- Ga4Co3 (001) surface [I-4m2, #119], slab: large: RPBE RPBE adsorption energy of C 2.90 eV, RPBE adsorption energy of O -0.10 eV, difference in energy of adsorption (C minus O) at the GGA-RPBE level 3.00 eV
- Au14Ni27Ge10 (0001) surface [P-3, #147], slab: large: RPBE RPBE adsorption energy of C 4.09 eV, RPBE adsorption energy of CH3 1.22 eV, DFT-RPBE adsorption energy of atomic carbon minus that of CH3 2.87 eV